Ga₂CuAgTe₃Se (Cm); PET-MAD-S 1.6+D3(BJ) (machine-learned potential); energy relative to the P1 order with 67% unlike pairs: 11.37 meV/atom
Zn₅Te₂SSe₂ (P1), P1 site ordering, fraction of unlike pairs = 39%; DFT (r2SCAN); energy relative to the P1 order with 67% unlike pairs: 1.493 meV/atom